harmonic transition-state theory on optB88-vdW//rev-vdW-DF2 predicts that splitting of SiH(CH3)3* into SiH(CH3)2* and CH3* on the (110) face of molybdenum with preadsorbed fluorine at 10.7 × 10¹⁴ cm⁻² (1.12 nm² cell) (remark: the same calculation in rev-vdW-DF2 missed its lab check on clean surfaces' barriers; the layer has a lower arrangement that the search missed; the layer rearranges into a higher form than its reference, and a lower one may exist; only an estimate, as no saddle converged; may be too fast, as any rise to the separated fragments isn't counted) has a log10 of the probability of reaction per impinging gas molecule at 300 °C, provided the layer does not block it of -7.6.
harmonic transition-state theory on RPBE//rev-vdW-DF2 gives the reaction Sc(Me-amd)Cp2* → Sc(Me-amd)(Cp)* + (Cp)* on Al/Sc-terminated Al3Sc(111) precovered with 6.9 H per nm² (2.03 nm² cell, Me-amd: N,N'-dimethylacetamidinate) (remark: the search may have missed a lower arrangement of the layer; the barrier may be far too high, as the top wasn't joined to the reactant; any barrier to entering the layer is left out; no saddle, as the path falls straight to the products; may be too fast, as any rise to the separated fragments isn't counted) a log10 of the probability of reaction per impinging gas molecule at 300 °C, provided the layer does not block it of -22.0.
harmonic transition-state theory on RPBE//rev-vdW-DF2 predicts that the reaction O2* → 2 O* on Ru(10-15) precovered with 0.6 cymene per nm² (1.69 nm² cell, cymene: p-cymene) (remark: the search may have missed a lower arrangement of the layer; any barrier to entering the layer is left out) has a log10 of the probability of reaction per impinging gas molecule at 300 °C, provided the layer does not block it of 0.0.
harmonic transition-state theory on rev-vdW-DF2 predicts that the dissociation of adsorbed IrF6 into adsorbed IrF5 and adsorbed F on the Si-terminated (011) surface of IrSi (b < a < c setting) precovered with 7.6 I per nm² (1.57 nm² cell) (remark: this method missed its lab check on clean surfaces' barriers; the layer rearranges into a higher form than its reference, and a lower one may exist; any barrier to entering the layer is left out; may be too fast, as any rise to the separated fragments isn't counted) has a log10 of the probability of reaction per impinging gas molecule at 300 °C, provided the layer does not block it of 0.0.
harmonic transition-state theory on r²SCAN+rVV10//rev-vdW-DF2 gives the SiHCl3* → SiCl3* + H* step on CsCl-type RuSi(110) with Ru/Si termination and 16.5 Ru atoms nm⁻² of precoverage (0.97 nm² cell) (remark: the same calculation in rev-vdW-DF2 missed its lab check on clean surfaces' barriers; the program warned about an electronic state; the saddle is mainly another motion than the bond's breaking; may be too fast, as any rise to the separated fragments isn't counted) a log10 of the reaction probability per incident gas molecule at 300 °C of 0.0.
harmonic transition-state theory on rev-vdW-DF2 gives the reaction Cu(P(CH3)3)(acac)* → Cu(CH3C(O)CHC(CH2)O)(P(CH3)3)* + H* on Al-terminated θ-CuAl2(001) precovered with 5.5 C2H5 per nm² (1.83 nm² cell, acac: acetylacetonate) (remark: this method missed its lab check on clean surfaces' barriers; the surface itself rearranges; the layer rearranges into a higher form than its reference, and a lower one may exist; may be too fast, as any rise to the separated fragments isn't counted) a log10 of the probability of reaction per impinging gas molecule at 300 °C, provided the layer does not block it of -15.3.
harmonic transition-state theory on r²SCAN+rVV10//rev-vdW-DF2 predicts that the reaction Ir(cod)(Cp)* → Ir(cyclo[CCHCHCHCH])(cod)* + H* on Ir(211) precovered with 7.7 CO per nm² (1.82 nm² cell, cod: 1,5-cyclooctadiene) (remark: the same calculation in rev-vdW-DF2 missed its lab check on clean surfaces' barriers; the saddle has no imaginary mode on a rigid slab; the barrier may be too low, as DFT didn't follow the whole path; any barrier to entering the layer is left out; may be too fast, as any rise to the separated fragments isn't counted) has a log10 of the probability of reaction per impinging gas molecule at 300 °C, provided the layer does not block it of 0.0.
harmonic transition-state theory on optB88-vdW//rev-vdW-DF2 gives the reaction AlH(CH3)2* → AlH(CH3)* + CH3* on Al-terminated γ-TiAl(110) precovered with 7.3 I per nm² (1.37 nm² cell) (remark: the same calculation in rev-vdW-DF2 missed its lab check on clean surfaces' barriers; the layer has a lower arrangement that the search missed; the barrier may be too high, as the path starts above the reactants' lowest state; the surface itself rearranges; counts from the reactant's rearranged layer; the top may be too high, as its layer is in a higher form than the reactant's; the search may have missed a lower arrangement of the layer; may include a further rebuilding of the surface; any barrier to entering the layer is left out; no saddle was found on the path) a log10 of the probability of reaction per impinging gas molecule at 300 °C, provided the layer does not block it of -8.7.
harmonic transition-state theory on optB88-vdW//rev-vdW-DF2 gives the decomposition of MoO2Cl2* to MoOCl2* + O* over silicon-terminated Mo3Si(110) with preadsorbed chlorine (7.4 atoms/nm²) (1.35 nm² cell) (remark: the same calculation in rev-vdW-DF2 missed its lab check on clean surfaces' barriers; the layer rearranges into a higher form than its reference, and a lower one may exist; any barrier to entering the layer is left out; may be too fast, as any rise to the separated fragments isn't counted) a log10 of the probability of reaction per impinging gas molecule at 300 °C, provided the layer does not block it of -1.7.
harmonic transition-state theory on RPBE//rev-vdW-DF2 predicts that the dissociation of adsorbed Al(CH3)3 into adsorbed Al(CH3)2 and CH3 on Al-terminated Al3Ta(110) with 8.6 preadsorbed Cl atoms per nm² (1.4 nm² cell) (remark: the layer has a lower arrangement that the search missed; the surface itself rearranges; counts from the reactant's rearranged layer; the top may be too high, as its layer is in a higher form than the reactant's; may include a further rebuilding of the surface; any barrier to entering the layer is left out; only an estimate, as no saddle converged) has a log10 of the probability of reaction per impinging gas molecule at 300 °C, provided the layer does not block it of -17.0.
harmonic transition-state theory on RPBE//rev-vdW-DF2 gives splitting of Zn(C2H5)2* into Zn(C2H5)* and C2H5* on the (111) face of rhodium with preadsorbed zinc at 15.9 × 10¹⁴ cm⁻² (1.01 nm² cell) (remark: may be too fast, as any rise to the separated fragments isn't counted) a log10 of the reaction probability per incident gas molecule at 300 °C of -11.7.
harmonic transition-state theory on RPBE//rev-vdW-DF2 predicts that HCl dissociation (HCl* → Cl* + H*) on Al3Ti(110), Al terminated, at a Cl precoverage of 11.4 per nm² (1.4 nm² cell) (remark: the layer has a lower arrangement that the search missed; the surface itself rearranges; counts from the reactant's rearranged layer; the top may be too high, as its layer is in a higher form than the reactant's; may include a further rebuilding of the surface) has a log10 of the probability of reaction per impinging gas molecule at 300 °C, provided the layer does not block it of -12.0.
harmonic transition-state theory on r²SCAN+rVV10//rev-vdW-DF2 gives the reaction Co(tmeda)Cl2* → Co(CH3N(CH3)CH2CHN(CH3)CH3)Cl2* + H* on Si-terminated CoSi2(111) precovered with 6.1 Co per nm² (1.49 nm² cell, tmeda: tetramethylethylenediamine) (remark: the same calculation in rev-vdW-DF2 missed its lab check on clean surfaces' barriers; the barrier may be too high, as the path starts above the reactants' lowest state; may be too fast, as any rise to the separated fragments isn't counted) a log10 of the reaction probability per incident gas molecule at 300 °C of 0.0.
harmonic transition-state theory on optB88-vdW//rev-vdW-DF2 gives SiH2I2* dissociating to SiH2I* + I* on Co/Si-terminated CoSi(100) at 2.6 acac/nm² (1.56 nm² cell, acac: acetylacetonate) (remark: the same calculation in rev-vdW-DF2 missed its lab check on clean surfaces' barriers) a log10 of the probability of reaction per impinging gas molecule at 300 °C, provided the layer does not block it of 0.0.
harmonic transition-state theory on r²SCAN+rVV10//rev-vdW-DF2 gives the elementary step Al(CH3)2Cl* → Al(CH3)2* + Cl* on IrAl(110) (Al/Ir termination, Ir precoverage 15.6 nm⁻²) (1.02 nm² cell) (remark: the same calculation in rev-vdW-DF2 missed its lab check on clean surfaces' barriers; the barrier may be far too high, as the path may not begin at the reactant's lowest pose; may be too fast, as any rise to the separated fragments isn't counted) a log10 of the reaction probability per incident gas molecule at 300 °C of 0.0.
harmonic transition-state theory on rev-vdW-DF2 predicts that Si2Cl6* → 2 SiCl3* over Si-terminated tetragonal MoSi2(112) bearing 9.7 O atoms/nm² (1.24 nm² cell) (remark: this method missed its lab check on clean surfaces' barriers; the surface itself rearranges; counts from the reactant's rearranged layer; the top may be too high, as its layer is in a higher form than the reactant's; the search may have missed a lower arrangement of the layer; may include a further rebuilding of the surface; a lower path may have been missed; only an estimate, as no saddle converged; may be too fast, as any rise to the separated fragments isn't counted) has a log10 of the probability of reaction per impinging gas molecule at 300 °C, provided the layer does not block it of -17.4.
harmonic transition-state theory on rev-vdW-DF2 gives the splitting of surface-bound WO2Cl2 into adsorbed WOCl2 and one oxygen adatom on the silicon-terminated (112) face of tetragonal WSi2 precovered with 18.5 tungsten atoms per square nanometer (1.24 nm² cell) (remark: this method missed its lab check on clean surfaces' barriers; the barrier may be too high, as the path starts above the reactants' lowest state; the surface itself rearranges; the layer is metastable; only an estimate, as no saddle converged; may be too fast, as any rise to the separated fragments isn't counted; further bonds break past the saddle) a log10 of the reaction probability per incident gas molecule at 300 °C of 0.0.
harmonic transition-state theory on optB88-vdW//rev-vdW-DF2 predicts that NbCl5* → NbCl4* + Cl* on NbSi2(10-12), Si-terminated, 6.5 CH3 nm⁻² precoverage (1.53 nm² cell) (remark: the same calculation in rev-vdW-DF2 missed its lab check on clean surfaces' barriers; the surface itself rearranges; the layer rearranges into a higher form than its reference, and a lower one may exist; may include a further rebuilding of the surface; getting through the layer probably has a higher barrier; may be too fast, as any rise to the separated fragments isn't counted) has a log10 of the probability of reaction per impinging gas molecule at 300 °C, provided the layer does not block it of -7.8.
harmonic transition-state theory on RPBE//rev-vdW-DF2 predicts that the decomposition of SiH4* to SiH3* + H* over silicon-terminated TaSi2(10-12) with preadsorbed chlorine (9.2 atoms/nm²) (1.53 nm² cell) (remark: the layer has a lower arrangement that the search missed; the surface itself rearranges; the layer rearranges into a higher form than its reference, and a lower one may exist; may include a further rebuilding of the surface; the layer is metastable) has a log10 of the probability of reaction per impinging gas molecule at 300 °C, provided the layer does not block it of -20.2.
harmonic transition-state theory on rev-vdW-DF2 predicts that the reaction SiH2Cl2* → SiH2Cl* + Cl* on Ni/Si-terminated NiSi(111) precovered with 8.6 CO per nm² (1.16 nm² cell) (remark: this method missed its lab check on clean surfaces' barriers; the barrier may be too high, as the path starts above the reactants' lowest state; the layer rearranges into a higher form than its reference, and a lower one may exist) has a log10 of the probability of reaction per impinging gas molecule at 300 °C, provided the layer does not block it of -27.4.
harmonic transition-state theory on rev-vdW-DF2 predicts that the reaction Pt(CH3)2(CO)2* → Pt(CH3)(CO)2* + CH3* on Si-terminated PtSi(011) (axes b < a < c) precovered with 17.7 Pt per nm² (1.58 nm² cell) (remark: this method missed its lab check on clean surfaces' barriers; may be too fast, as any rise to the separated fragments isn't counted) has a log10 of the reaction probability per incident gas molecule at 300 °C of 0.0.
harmonic transition-state theory on r²SCAN+rVV10//rev-vdW-DF2 predicts that the reaction NiCl2* → NiCl* + Cl* on Al/Ni-terminated NiAl(110) precovered with 3.2 CH3CH(CH2)CH3 per nm² (0.94 nm² cell) (remark: the same calculation in rev-vdW-DF2 missed its lab check on clean surfaces' barriers; any barrier to entering the layer is left out) has a log10 of the probability of reaction per impinging gas molecule at 300 °C, provided the layer does not block it of 0.0.
harmonic transition-state theory on optB88-vdW//rev-vdW-DF2 predicts that Co(CO)3(NO)(a) → Co(CO)2(NO)(a) + CO(a) on the cobalt (0001) surface (remark: the same calculation in rev-vdW-DF2 missed its lab check on barriers; the barrier may be far too high, as the top wasn't joined to the reactant; it probably has a faster way to split; no saddle, as the path falls straight to the products) has a log10 of the reaction probability per incident gas molecule at 300 °C of 0.0.